Computed values

HSE06@PBE predicts that a neutral O vacancy in Ge2N2O (Cmc21) (30-atom cell) has a computed max. energy gap near EF of 3.882 eV and a computed energy gap between occupied and unoccupied states of 3.882 eV.

DFT (r2SCAN) predicts that the (010) surface plane of Hf2CN (C2/m, No. 12) (4.9 Å film) (remark: doubtful: it includes the strain energy of another functional's geometry) has a surface energy of 3.6 J m⁻².

DFT-PBEsol gives the (11-20) surface plane of B3As2Sb (P3m1, No. 156) (3.5 Å film) an ionization potential (IP) of 5.2 eV.

DFT (r2SCAN) gives a neutral scandium vacancy (VSc) (site 2 of 2) in Sc2ZnGeO6 (R3, No. 146) (40-atom cell) a total magnetic moment per cell of 3 Bohr magnetons and a maximum atom-resolved spin moment of 0.627 Bohr magnetons.